Computed values

Formula & Space group & Case & Method & Remark & Result \\
\hline
ScInO$_3$ & Pna2$_1$, no. 33 & - & mBEEF & - & mean electron effective mass 0.39 electron masses \\
W$_3$NbSi$_2$C$_6$ & P3m1, no. 156 & - & MACE-MPA-0 (machine-learned potential) & without LO-TO splitting & highest zone-center phonon frequency 636 cm⁻¹ \\
PdPbF$_6$ & R$\bar{3}$, no. 148 & +1% biaxial strain in the (0001) plane & PBEsol & - & calculated smallest direct gap 1.857 eV \\
InAl$_3$Sb$_4$ & P3m1, no. 156 & +3% biaxial strain in the (11-20) plane & LDA & - & volume 30.9 Å³ per atom \\
Hg$_4$SSe$_2$Te & P4/mmm, no. 123 & - & r2SCAN & doubtful & formation energy -0.06 eV per atom \\
NiIr$_3$ & Pm$\bar{3}$m, no. 221 & - & HSE06 & doubtful & formation energy 0.05 eV per atom \\
Sc2RuMg2 & I4/mmm & - & PBEsol & - & elastic constant C33 63.22 GPa; elastic constant C44 50.56 GPa; Poisson's ratio (Hill average) 0.260; longitudinal speed of sound in a polycrystal 5.349 km/s; transverse speed of sound in a polycrystal 3.046 km/s; elastic Debye temperature 369.8 K \\
Lu$_2$N & R$\bar{3}$m, no. 166 & - & mBEEF & - & formation energy -1.17 eV per atom \\
IrRuGe$_4$ & P4/mmm, no. 123 & - & MACE-MPA-0 (machine-learned potential) & without LO-TO splitting & highest zone-center phonon frequency 199 cm⁻¹ \\
MnIn & P6/mmm, no. 191 & +1% uniaxial strain along [11-20] & r2SCAN & without LO-TO splitting & highest zone-center phonon frequency 249 cm⁻¹ \\
Cu$_2$MoBr$_6$ & R$\bar{3}$, no. 148 & - & r²SCAN+D3(BJ) & without LO-TO splitting & highest zone-center phonon frequency 224 cm⁻¹ \\
Be$_2$Zn$_3$Se$_5$ & R3m, no. 160 & - & GW (G₀W₀@r²SCAN) & - & calculated band gap 3.33 eV \\